Simulation summary

Compound; Method; Hole barrier from the film into the substrate [eV]; Electron barrier from the substrate into the film [eV]
Fd-3m MgRh2O4 (100)/Fm-3m MgSe (100) interface; r2SCAN+rVV10 with HSE06 band edges; -0.202; 0.378